First-principles data

Task: estimate the EAM (force field) result for AlCo3W2 [Cmmm] ((001) in-plane biaxial strain of -1.2%) (remark: doubtful: it relaxed to a cell whose proportions differ from the given one's by over 8%).
Answer: lowest zone-centre optic mode frequency (negative when imaginary) 49.94 cm⁻¹

Q: What does hybrid DFT (HSE06) give for Zn3V2Nb [C2/m]?
A: The computed energy gap is 0.0 eV.

Q: What does DFT (PBEsol) give for CdAg2SiSe3Te [Cm] ((100) in-plane biaxial strain of +1.5%)?
A: The E_strain is 2.738 meV/atom and the mean in-plane stress (negative in compression) is 1.130 GPa.

Q: What does DFT (PBEsol) give for Al2In5P4As3 [R3m] ((0001) in-plane biaxial strain of +1.6%)?
A: The lowest zone-centre optic mode frequency (negative when imaginary) is 29.16 cm⁻¹.

Q: What does DFT (PBEsol) give for Bi2O2Se [I4/mmm] (P = 2.5 GPa)?
A: The relative volume change is -2.676 %.

Task: estimate the DD-r²SCANH result for HfCs2F6 [P-3m1] (constrained to the Fr2HfF6 lattice).
Answer: computed direct band gap 12.77 eV

Q: What does hybrid DFT (HSE06) give for V3N [P6_322]?
A: The lowest zone-centre optic mode frequency (negative when imaginary) is -123.6 cm⁻¹.

Q: What does hybrid DFT (HSE06) give for AlHg2AuS4 [I-42m] (constrained to the AgHg2AlS4 lattice)?
A: The computed energy gap is 0.9 eV.